DFT results

monoclinic NaAs (P21/c) was studied in DFT-HSE06, where its calculated minimum direct band gap equals 1.23 eV.
Within DFT-HSE06, monoclinic V2WO8 (Cm) is found to have a calculated minimum direct band gap of 2.95 eV.
Within DFT-HSE06, trigonal MgBe2As2 (P-3m1) is found to have a calculated minimum direct band gap of 3.14 eV.
triclinic Pr4Mn3GeO12 (P-1) was studied in DFT-HSE06 (remark: 4f levels left out), where its calculated minimum direct band gap equals 1.91 eV.
Within DFT-r2SCAN, MnO (Pa-3) is found to have a calculated minimum direct band gap of 1.04 eV.
Within r2SCAN+U, orthorhombic Y2CrVO8 (F222) is found to have a calculated minimum direct band gap of 0.74 eV.
Within DFT-HSE06, cubic Mg4P2Te (Fd-3m) is found to have a calculated minimum direct band gap of 2.21 eV.
hexagonal KNbS2 (P63/mmc) was studied in DFT-HSE06, where its calculated minimum direct band gap equals 1.65 eV.